Formula	Symmetry	Case	Theory	Total spin moment m_s of the cell [Bohr magnetons]	Maximum local spin moment [Bohr magnetons]
Al6GaSb7	R3m, No. 160	neutral Sb vacancy defect (site 7 of 7), 42-atom cell	DFT-r2SCAN	1	0.148